## clean Cu(111) versus β-Si$_3$N$_4$(0001) with surface densities of 6.0 nm⁻² OH and 6.0 nm⁻² NH, initial uptake of tetraisopropoxohafnium with no inhibitor, precursor pressure at the surface 10 Pa
transition-state theory on rev-vdW-DF2//r²SCAN+rVV10 (no better than guessing on published processes) results
remark: this method missed its lab check on sticking probabilities; first steps on ideal surfaces, not a film's selectivity; the limits are for a further step that takes 1 s or no time; the slab has a lower form; this approach missed its lab check on selectivity; uptake on Cu(111) may be too high
log₁₀ of uptake rate on Cu(111) over hydroxylated Si$_3$N$_4$ (lower limit, 150 °C): -1.2
log₁₀ of uptake rate on Cu(111) over hydroxylated Si$_3$N$_4$ (lower limit, 250 °C): -2.3
log₁₀ of uptake rate on Cu(111) over hydroxylated Si$_3$N$_4$ (lower limit, 350 °C): -2.4

## (0001) surface of wurtzite CoO bearing 5.7 bridging OH groups per square nanometre, representing cobalt native oxide, reaction Ru(tmm)(CO)3 → Ru(tmm)(CO)2* + CO (Ru(tmm)(CO)3 = tricarbonyl(trimethylenemethane)ruthenium) at a full inhibitor layer of butylphosphonic acid (bound by BuPO3H2 → PC4H10O3* + H*; 2.8 per nm²), 1.40 nm² periodic slab, gas held at 10 Pa
transition-state theory on HSE06-D3(BJ)//r²SCAN+rVV10 results
remark: not checked against measurements; a product has no bond to the surface, and might desorb; with estimated vibrations
log10 of the net rate per site in s⁻¹ at 150 °C, ignoring competing reactions: -22.6
log10 of the net rate per site in s⁻¹ at 250 °C, ignoring competing reactions: -18.4
log10 of the net rate per site in s⁻¹ at 350 °C, ignoring competing reactions: -15.5

## low-cristobalite SiO$_2$(101) carrying 4.9 single (non-geminal) silanols per nm², reaction O-H* + Ru(tmm)(CO)3 → O-Ru(CO)3(tmm·H)* (Ru(tmm)(CO)3 = tricarbonyl(trimethylenemethane)ruthenium) at a full inhibitor layer of (dimethylamino)trimethylsilane (bound by SiMe3(NMe2) + H* → SiC3H9* + C2H7N; 2.5 per nm²), 1.63 nm² periodic slab, gas held at 10 Pa
transition-state theory on ωB97M-V//r²SCAN+rVV10 results
remark: not checked against measurements; from a constrained structure, not a true saddle; the product can fall back, so it assumes a further step that takes 1 s; with estimated vibrations
log10 of the net rate per site in s⁻¹ at 150 °C, ignoring competing reactions: -23.0
log10 of the net rate per site in s⁻¹ at 250 °C, ignoring competing reactions: -21.2
log10 of the net rate per site in s⁻¹ at 350 °C, ignoring competing reactions: -20.0

## bare TiN(100) slab, (1,3-cyclohexadiene)(p-cymene)ruthenium adsorbed on a full inhibitor layer of bis(dimethylamino)dimethylsilane (bound by SiMe2(NMe2)2 → SiC4H12N* + C2H6N*; 1.1 per nm²), 1.78 nm² periodic slab, gas held at 10 Pa
transition-state theory on optB88-vdW//r²SCAN+rVV10 results
remark: not checked against measurements; with estimated vibrations
log10(equilibrium coverage) of the molecularly adsorbed species at 250 °C, as a fraction of sites and with reactions neglected: -6.1

## pristine Rh(111), reaction RuO4 → RuO3* + O*, 0.99 nm² periodic slab, gas held at 10 Pa
transition-state theory on rev-vdW-DF2//r²SCAN+rVV10 results
remark: this method missed its lab check on sticking probabilities; a higher saddle may lie on the way; a lower path may exist; its electronic state is in doubt; r2SCAN+rVV10's magnetism here may be an artefact
log10 of the reverse rate constant in s⁻¹ at 250 °C: 4.6
decadic logarithm of the reaction probability per incident molecule at 250 °C: 0.0

## OH-covered m-HfO$_2$($\bar{1}$11) (terminal hydroxyls: 2.3 nm⁻², bridging hydroxyls: 2.3 nm⁻²), reaction O-H* + Ru(EtCp)2 → O-Ru(EtCp)* + EtCpH (Ru(EtCp)2 = bis(ethylcyclopentadienyl)ruthenium) at a full inhibitor layer of aniline (bound by aniline + OH* → C6H6N* + H2O; 4.6 per nm²), less one molecule per cell,, 1.31 nm² periodic slab, gas held at 10 Pa
transition-state theory on optB88-vdW//r²SCAN+rVV10 results
remark: not checked against measurements; from a constrained structure, not a true saddle; the final products' energy is unknown; with estimated vibrations
log10 of the net rate per site in s⁻¹ at 150 °C, ignoring competing reactions: -65.2
log10 of the net rate per site in s⁻¹ at 250 °C, ignoring competing reactions: -53.0
log10 of the net rate per site in s⁻¹ at 350 °C, ignoring competing reactions: -44.6

## non-crystalline InGaZnO$_4$ with 6.9 surface OH groups per square nanometer, reaction O-H* + Hf(MeCp)2Me(OMe) → O-Hf(MeCp)2Me* + MeOH (Hf(MeCp)2Me(OMe) = methoxo(methyl)bis(methylcyclopentadienyl)hafnium), 1.16 nm² periodic slab, gas held at 10 Pa
transition-state theory on r²SCAN+rVV10 results
remark: not checked against measurements; one patch of a glass that a learned potential made; the slab has a lower form; with estimated vibrations
E$_a$ for desorption of the gaseous product (Arrhenius, 250 °C): 1.14 eV
log10 of the prefactor of desorption of the gaseous product in s⁻¹ at 250 °C: 17.1
base-10 logarithm of the product desorption rate constant in s⁻¹ at 250 °C: 6.1

## bare Cu(111), reaction Si2Cl6 → Si(SiCl3)Cl2* + Cl* at a full inhibitor layer of aniline (bound by aniline → C6H6N* + ½ H2; 5.4 per nm²), less one molecule per cell,, 1.48 nm² cell, gas at 10 Pa
transition-state theory on optB88-vdW//r²SCAN+rVV10 results
remark: not checked against measurements; with estimated vibrations
activation energy for reaction out of the adsorbed state from the Arrhenius equation at 400 °C: 1.81 eV
log10 of the forward rate constant from the adsorbed state (s⁻¹) at 400 °C: -0.5
log10 of the reverse rate constant in s⁻¹ at 400 °C: -1.8
log10(forward TOF / s⁻¹) at 400 °C, without the back reaction: -10.5

## pristine Mo(110), reaction Al(iBu)3 → Al(iBu)2* + iBu* (Al(iBu)3 = triisobutylaluminium) at a full inhibitor layer of butanethiol (bound by BuSH → C4H9S* + ½ H2; 5.9 per nm²), less one molecule per cell,, 1.54 nm² periodic slab, gas held at 10 Pa
transition-state theory on r²SCAN+rVV10 results
remark: not checked against measurements; a surface atom is drawn up, over an unknown barrier; from a constrained structure, not a true saddle; with estimated vibrations
log10(A / s⁻¹) for the reaction from the adsorbed state at 250 °C: 11.9
log10 of the forward rate constant from the adsorbed state (s⁻¹) at 250 °C: -44.3

## amorphous Si3N4 with 4.3 NH2 and 4.3 NH per nm², carrying the product of N-H* + Ru(cymene)(chd) → N-Ru(cymene)(chd·H)*, H2 adsorbed, 1.16 nm² periodic slab, gas held at 10 Pa
transition-state theory on r²SCAN+rVV10 results
remark: not checked against measurements; one patch of a glass that a learned potential made; the reference surface relaxed to a lower form; the slab has a lower form
log10(equilibrium coverage) of the molecularly adsorbed species at 250 °C, as a fraction of sites and with reactions neglected: -8.5

## bare cubic TaN(100), distorted, reaction Ru(EtCp)2 → C14H17Ru* + H* (by C-H scission, with the H going to the surface's N; Ru(EtCp)2 = bis(ethylcyclopentadienyl)ruthenium), A = 1.54 nm² per cell
r²SCAN+rVV10 results
remark: a structure isn't fully relaxed; the ideal slab's distortion is peculiar to this cell
product-state length of the newly formed H–N bond: 1.03 Å

## pristine W(110), reaction MoO2(acac)2 → C10H13MoO6* + H* (by C-H scission; MoO2(acac)2 = bis(acetylacetonato)dioxomolybdenum) at a full inhibitor layer of acetic acid (bound by AcOH → C2H3O2* + ½ H2; 7.4 per nm²), 1.48 nm² periodic slab, gas held at 10 Pa
transition-state theory on r²SCAN+rVV10 results
remark: not checked against measurements; from a constrained structure, not a true saddle; the final products' energy is unknown; the inhibitors move aside, over an unknown barrier; with estimated vibrations
log10 of the net rate per site in s⁻¹ at 150 °C, ignoring competing reactions: -39.5
log10 of the net rate per site in s⁻¹ at 250 °C, ignoring competing reactions: -33.1
log10 of the net rate per site in s⁻¹ at 350 °C, ignoring competing reactions: -28.8

## clean (001) surface of C54-type TiSi$_2$, H2 adsorbed on a full inhibitor layer of trimethoxy(propyl)silane (bound by Si(nPr)(OMe)3 → SiC5H13O2* + CH3O*; 1.3 per nm²), A = 1.57 nm² per cell
r²SCAN+rVV10 results
remark: the slab has a lower form
μ$_{cell}$(after adsorption) − μ$_{cell}$(before adsorption), positive for the positive end outward: -0.08 e Å
adsorption-induced change in work function, ΔW: 0.09 eV
zero-point energy (ZPE) contribution to the adsorption energy: 0.12 eV
harmonic ΔS of adsorption at 250 °C and 1 bar: -111 J/(mol K)

## hydrogen-passivated Si$_{0.5}$Ge$_{0.5}$(100)-(2×1) surface with a single H on every dimer atom, reaction Si-H* + MoOCl4 → Si-Cl* + MoHOCl3, A = 1.22 nm² per cell
r²SCAN+rVV10 results
remark: not checked against measurements; one random arrangement of the alloy
ΔE, separated reactants → adsorbed products: -0.47 eV
overall energy change of reaction from isolated reactants to isolated products: -0.23 eV
gaseous product desorption energy: 0.24 eV

## pristine Ir(111), reaction RuCp2 → Ru(C5H5)* + C5H5* (RuCp2 = bis(cyclopentadienyl)ruthenium), A = 1.02 nm² per cell
rev-vdW-DF2//r²SCAN+rVV10 results
remark: not checked against measurements
ΔE, separated reactants → adsorbed products: -2.62 eV

## non-crystalline Al$_2$O$_3$ with 7.2 surface OH groups per square nanometer, MoCl5 adsorbed on a full inhibitor layer of FC6H4NH2 (bound by FC6H4NH2 + OH* → C6H5NF* + H2O; 3.6 per nm²), less one molecule per cell,, A = 1.11 nm² per cell
r²SCAN+rVV10 results
remark: one patch of a glass that a learned potential made; the slab has a lower form
closest Cl···H contact, Cl of the molecule to H of the surface: 2.39 Å
closest Mo···N contact, Mo of the molecule to N of an inhibitor: 2.37 Å
closest Cl···Al contact, Cl of the molecule to Al of the surface: 2.38 Å
z(Mo, precursor) − z(top heavy atom, undisturbed layer): -2.3 Å
Bader net charge of the adsorbate: -0.98 e